DFT results

[GW (G0W0@r²SCAN)] Ge2Bi2Te5 [P1, triclinic], ordered P1 structure with 56% unlike-atom pairs: calculated band-gap energy = 0.53 eV
[OFR2] Li2PdAl [F-43m, cubic]: calculated band-gap energy = 0.00 eV
[LC-ωPBE] Ba3NiNb2O9 [P-3m1] (remark: doubtful: the step to a band edge, which was taken from another method's bands, may not hold here): calculated band-gap energy = 9.49 eV
[HLE16] Y2Ga4ScAlN8 [Amm2, orthorhombic], -3% strain applied along the [001] axis: calculated band-gap energy = 2.36 eV
[HSE06 hybrid DFT] BaSr4La [Amm2]: calculated band-gap energy = 0.00 eV
[DD-RSH-CAM+SOC] C8H7ClO2Ru [P-1]: calculated band-gap energy = 6.16 eV
[B3LYP] Rb2AgYF6 [Fm-3m, cubic]: calculated band-gap energy = 5.06 eV
[DFT-LDA] Pd3SnSSe4 [P3m1, trigonal]: calculated band-gap energy = 0.00 eV
[HSE06 hybrid DFT] IrBiSe [P2_13, cubic], +1.6% strain applied along the [111] axis: calculated band-gap energy = 1.14 eV
[DFT-LDA] NiGeO2 [P4/nmm]: calculated band-gap energy = 0.00 eV
[DFT (PBEsol)] Sn3In2Se6 [P-31m]: calculated band-gap energy = 0.00 eV
[HSE06 hybrid DFT] Zn2HgTe3 [P1, triclinic], -2.4% strain applied along the [001] axis: calculated band-gap energy = 0.72 eV
[HSE06 hybrid DFT] NaCuMnSe2 [Cm, monoclinic], -1.6% isotropic strain within the (001) plane: calculated band-gap energy = 1.73 eV
[DFT (PBEsol)] Lu2Co3NiSi4 [Ibam, orthorhombic], ordered Ibam structure with 25% unlike-atom pairs: calculated band-gap energy = 0.00 eV
[HSE06 hybrid DFT] wolframite-type MgWO4 [P2/c], -1.5% uniaxial strain along [010]: calculated band-gap energy = 4.90 eV [experiment: unstrained MgWO4 (wolframite, P2/c): band gap = 4.06 eV (direct, optical absorption)]
[HSE06 hybrid DFT] Ti4Rh4Bi3As [P-43m, cubic]: calculated band-gap energy = 1.35 eV
[HSE06 hybrid DFT] CaCoS2O8 [C2/m, monoclinic], +1% strain applied along the [100] axis: calculated band-gap energy = 4.96 eV
[HSE06 hybrid DFT] ZnCd3SeTe3 [Amm2]: calculated band-gap energy = 1.47 eV
[MS-PBEl] Y2Ni2Ga3 [C2/m, monoclinic], shear strain of +4.5% between the [010] and [001] directions: calculated band-gap energy = 0.00 eV
[HSE06 hybrid DFT] Co4RuSi5 [P4/m, tetragonal]: calculated band-gap energy = 0.00 eV
[PBEsol+DMFT] LaY2Fe9 [R-3m, rhombohedral]: calculated band-gap energy = 0.00 eV
[GW (G0W0@PBEsol)] Sr2Pb3O8 [C2/m, monoclinic], constrained to the Sr2Sn3O8 lattice: calculated band-gap energy = 2.82 eV
[HSE06 hybrid DFT] Mg3HfTi2Ag6 [Cmmm, orthorhombic], +2% strain applied along the [100] axis: calculated band-gap energy = 0.00 eV
[HSE06 hybrid DFT] K2MnF4 [Fmmm], on the lattice of Rb2MnF4: calculated band-gap energy = 4.72 eV
[HSE06 hybrid DFT] Cr3Co7 [C2/m, monoclinic], constrained to the Cr3Ir7 lattice: calculated band-gap energy = 0.00 eV
[optB88-vdW] hexagonal La2O3, shear strain of +3% between the [1-100] and [0001] directions: calculated band-gap energy = 3.79 eV [experiment: unstrained La2O3 (P-3m1): band gap = 5.7 eV]
[DFT (PBEsol)] HoPo [I4/mmm, tetragonal], +1% isotropic strain within the (001) plane: calculated band-gap energy = 0.00 eV
[HSE06 hybrid DFT] CoPdNi4 [Pm, monoclinic]: calculated band-gap energy = 0.00 eV
[HSE06 hybrid DFT] hexagonal Y2O3 [P-3m1, trigonal], -3% strain along the [11-20] axis, no transverse cell relaxation: calculated band-gap energy = 5.88 eV [experiment: unstrained Y2O3 (Ia-3): band gap = 5.6 eV (approximate value)]
[PBEsol+DMFT] Ta2RuAl3 [P6_3/mmc, hexagonal]: calculated band-gap energy = 0.00 eV
[DFT (PBEsol)] TiMoPtSi3 [Amm2, orthorhombic], +1.2% strain applied along the [001] axis: calculated band-gap energy = 0.00 eV
[DFT-LDA] Zr6CrSb2 [P-62m, hexagonal], -1.5% strain applied along the [1-100] axis: calculated band-gap energy = 0.00 eV